We ran DFT (r2SCAN) on orthorhombic LaRhZn2 in Cmcm, orthorhombic and found that its K0 is 76 GPa.
We ran DFT (r2SCAN) on monoclinic TiSn(PO4)2 in P21/m, monoclinic and found that its K0 is 53 GPa.